Simulation summary

With B3LYP, we obtain for GeSi5 [P3m1, No. 156] a computed smallest direct gap of 2.058 eV. With r2SCAN, we obtain for LaPd4Al3 [C2/m, No. 12] (+1% (0001) biaxial strain) a lattice constant a of 7.501 Å, a lattice constant b of 4.331 Å, a lattice constant c of 9.151 Å, a density of 7.497 g/cm³, a mean distance to the nearest neighbour of 2.623 Å and a shortest distance from La to its first shell of neighbours of 3.161 Å. Calculations on AgHoO2 [R-3m, No. 166] with SevenNet-0 (machine-learned potential) (remark: not the ground state) yield a lowest optical phonon at the zone centre (negative if imaginary) of 40.12 cm⁻¹. Calculations on ZnTe [P6422, No. 181] with PBE0 yield a computed smallest direct gap of 1.925 eV. Experiment gives ZnTe (zinc blende, F-43m) a band gap of 2.25 eV.